## orthorhombic Ta3V3Pt2 (space group Pmm2, no. 25)
r2SCAN meta-GGA results
volume: 15.8 Å³ per atom

## tetragonal Y2ScCSb (space group P4/mmm, no. 123)
r2SCAN meta-GGA results
mean energy of the filled antimony 5s states measured from the Fermi level: -10.35 eV
Sb 5p orbital occupancy per atom: 3.8
mean energy of the filled antimony 5p states measured from the Fermi level: -3.71 eV